crystal, space group, theory, result
tetragonal Cu1 Rh9 V2, P4/mmm, DFT-r2SCAN, ωp 5.03 eV; r.m.s. Fermi speed 4.03 ×10⁵ m/s; product of resistivity and mean free path 8.73 ×10⁻¹⁶ Ω m²; minimum plasma energy ħω_p 4.19 eV; plasma frequency along the direction where it is highest 5.40 eV; figure of merit ρλ along the optimal transport axis 7.54 ×10⁻¹⁶ Ω m²
tetragonal Nb1 Rh4 Zn3, P4/mmm, DFT-r2SCAN, heat of formation -0.59 eV atom⁻¹
monoclinic Ag3 Al1 Sr3, C2/m, DFT-r2SCAN, 11 component of the elastic stiffness tensor in Voigt notation 46.2 GPa; 12 component of the elastic stiffness tensor in Voigt notation 29.5 GPa; 13 component of the elastic stiffness tensor in Voigt notation 27.8 GPa; 22 component of the elastic stiffness tensor in Voigt notation 53.0 GPa; 23 component of the elastic stiffness tensor in Voigt notation 19.5 GPa; 33 component of the elastic stiffness tensor in Voigt notation 52.3 GPa
Gd3InN, Pm-3m, DFT-r2SCAN, reflectance at 450 nm 45 %; reflectance at 550 nm 53 %; reflectance at 633 nm 49 %; reflectance at 650 nm 48 %
monoclinic Bi1 Sn1, C2/m, r²SCAN+rVV10, electronic density of states at the Fermi level N(EF) 0.47 per eV per atom
monoclinic Ba2 Ge3 In1, Cm, DFT-r2SCAN, average Bader charge of Ba 1.21 e; average Bader charge of In -0.28 e; average Bader charge of Ge -0.71 e
K2Fe2O(C2O4)2Cl2·4H2O, Fdd2, r²SCAN+U+rVV10, dNN(H–O) 0.97 Å; dNN(C–O) 1.25 Å; dNN(Fe–O) 1.81 Å; dNN(H–Cl) 2.22 Å; dNN(K–O) 2.72 Å
MnSnSbO6, C2/c, r²SCAN+U, mean Mn Bader volume 8.6 Å³; mean Sn Bader volume 9.9 Å³; mean Sb Bader volume 8.9 Å³; mean O Bader volume 12.6 Å³
orthorhombic Co1 Ir1 Mg1, Imma, DFT-r2SCAN, average Bader charge of Mg 1.63 e; average Bader charge of Co -0.08 e; average Bader charge of Ir -1.55 e
tetragonal Ni2 Sn1 Tb2, P4/mbm, DFT-r2SCAN, average Bader charge of Tb 1.42 e; average Bader charge of Ni -1.00 e; average Bader charge of Sn -0.84 e
La3CO2, P-3m1, DFT-r2SCAN, heat of formation -2.13 eV atom⁻¹
CrPS3, Pnma, r²SCAN+rVV10 shifted to the HSE06 gap, calculated blueshift of the absorption onset from the bandgap 0.13 eV; direct optical absorption onset E_onset at 10 μm⁻¹ 2.46 eV; direct absorption coefficient at 589 nm 3.3 per μm; ideal solar cell efficiency for a 0.5 μm thick absorber with direct absorption only 28.5 %
trigonal Cl6 Cs1 Hf1 Rb1, P-31c, DFT-HSE06, "calculated smallest direct band-gap energy Eg,dir 5.66 eV; calculated E_gap with SO coupling 5.59 eV; calculated smallest direct gap including spin–orbit coupling (SOC) 5.59 eV"
triclinic Gd3 O7 U1, P-1, r²SCAN+U shifted to the HSE06 gap, direct optical absorption onset E_onset at 1 μm⁻¹ 3.54 eV; calculated blueshift of the absorption onset from the bandgap 0.06 eV; direct optical absorption onset E_onset at 10 μm⁻¹ 5.43 eV; direct absorption coefficient at 589 nm 0.00 per μm; ideal solar cell efficiency for a 0.5 μm thick absorber with direct absorption only 0.4 %
rhombohedral Au1 Bi2 Cs5, R-3m, r²SCAN+rVV10, electron effective mass for density of states calculations 0.20 mₑ; NC (300 K) 2.3e+18 cm^-3; E_CB2 − E_CB1 0.63 eV; valence-band hole effective mass 0.89 mₑ; valence-band density-of-states effective mass 1.9 mₑ; 300 K effective density of valence-band states NV 6.5e+19 cm^-3
trigonal Ga1 Ir2 O6, P321, DFT-r2SCAN, 11 component of the elastic stiffness tensor in Voigt notation 428 GPa; 12 component of the elastic stiffness tensor in Voigt notation 205 GPa; 13 component of the elastic stiffness tensor in Voigt notation 203 GPa; 33 component of the elastic stiffness tensor in Voigt notation 278 GPa; 44 component of the elastic stiffness tensor in Voigt notation 161 GPa; 14 component of the elastic stiffness tensor in Voigt notation -4.7 GPa
Sr2MgRhO5, Cmc21, DFT-r2SCAN, 300 K effective density of valence-band states NV 4.2e+20 cm^-3; separation of the two highest valence bands in the VBM spin channel 0.00 eV; absolute VBM↑–VBM↓ separation 0.11 eV
tetragonal Au1 Hf1 Nb2, P4mm, DFT-r2SCAN, electronic density of states at the Fermi level N(EF) 0.83 per eV per atom
orthorhombic Bi1 Nb4 Se8, Imm2, DFT-r2SCAN, ρλ along the worst axis 154 ×10⁻¹⁶ Ω m²; spin polarization of the current 32 %
rhombohedral Li6 Se6 U1, R-3m, DFT-HSE06, "calculated smallest direct band-gap energy Eg,dir 1.67 eV; calculated E_gap with SO coupling 1.35 eV; calculated smallest direct gap including spin–orbit coupling (SOC) 1.46 eV"
monoclinic Ca1 Ce1 Li2 Te4, P2/m, r²SCAN+rVV10, ΔE(VB1–VB2) 0.05 eV
YAgBi2S5, Cmc21, r²SCAN+rVV10, atomic volume 24.4 Å3/atom
K3InCl4, Cmmm, r²SCAN+rVV10, heat of formation -1.94 eV atom⁻¹
trigonal In2 Y3 Zn1, P-3m1, DFT-r2SCAN, shear modulus μ 31.7 GPa; Young's modulus 81.5 GPa; transverse contraction ratio 0.29; ρ 6.15 g/cm^3; hydrostatic bulk modulus 64.0 GPa; universal elastic anisotropy (AU) 2.4